Calculated properties

* Sc3AsTe (P21/m), Bi substituting for Sc (12-fold site), 1 in 18: HSE substitution energy 0.53 eV
* Al1 P3 Si1 (001) (#62), 6.1 Å slab: revTPSS (remark: doubtful: it includes the strain energy of another functional's geometry) surface energy 0.42 J/m2
* Cd1 Hg2 S1 Te2 (#44): rev-vdW-DF2 (remark: doubtful: it includes the strain energy of another functional's geometry) formation energy -0.21 eV/atom
* Cu4 Mg5 Rh1 (#123), neutral Mg_Cu center (14-fold site), supercell size: 40 atoms, reference: pure elements: r²SCAN formation energy 0.39 eV
* melilite-type Sr2MnSi2O7, neutral V_O center (site 1 of 3), supercell size: 48 atoms: r²SCAN calculated widest gap near the Fermi level 2.696 eV, calculated gap between filled and empty levels 2.696 eV
* Co5 Si1 (101) (#123), 7.4 Å slab: GGA-PBEsol mean distance to the nearest neighbour 2.309 Å, distance between the film's outermost nuclei 6.475 Å, shortest distance between two atoms 2.261 Å
* La1 Sc2 Y2 (100) (#127), 9.1 Å slab: GGA-PBEsol density of states within about 0.2 eV of the Fermi level 1.877 states/eV per atom
* Ca2 Sn1 Te3 (11-20) (#164), 13.4 Å slab: optB86b-vdW electron affinity 3.29 eV
* Al1 As3 Ga3 P1 (#7), Hg_Al center, substituted fraction x = 1/4: TM (remark: doubtful: it includes the strain energy of another functional's geometry) substitution energy 1.40 eV
* Co2 Cu1 Pt2 (110) (#44), 4.3 Å slab: r²SCAN density of states within about 0.2 eV of the Fermi level 0.717 states/eV per atom, spin polarisation near the Fermi level -44.10 %, largest spin moment on one atom 2.219 μB
* Sn1 V1 (#139): rSCAN density of states within about 0.2 eV of the Fermi level 0.733 states/eV per atom, mean Fermi velocity 3.123 10⁵ m/s
* BeZnHg3Te5 (P1): OFR2 calculated band gap 0.42 eV
* Ir2Ni (I4/mmm), (001) surface, 10.8 Å film: vdW-DF-cx surface energy 3.82 J/m2
* Ag2 As2 Ga4 S1 Se3 (#5): GGA-PBEsol shear modulus (Hill average) 24.38 GPa, Young's modulus (Hill average) 64.87 GPa, highest zone-centre vibration of the computed cell 311.4 cm⁻¹, energy of mixing from AgGa2AsSe2 and AgGa2AsS2 in the I-4m2 structure -0.585 meV/atom, Poisson's ratio (Hill average) 0.331, longitudinal speed of sound in a polycrystal 4.209 km/s
* chalcopyrite AgInTe2, Hf_Ag center, substituted fraction x = 1/10: MACE-MPA-0 (machine-learned potential) substitution energy 0.65 eV
* D024 TiPd3 (#194), Ru_Ti center (site 1 of 2), substituted fraction x = 1/12: GGA-PBEsol substitution energy 3.81 eV